tetragonal WNi₄Al₃ [I4/mmm] by r²SCAN => E_f -0.40 eV atom⁻¹
rhombohedral Rh₅Sn [R32] by DFT-LDA (remark: doubtful: it includes the strain energy of another functional's geometry) => E_f -0.09 eV atom⁻¹
monoclinic CsBr₂ [C2/m] by PET-MAD-S 1.6 (machine-learned potential) => E_f -1.54 eV atom⁻¹
LiAlC2O6 [R-3] by r2SCAN-L => E_f -2.03 eV atom⁻¹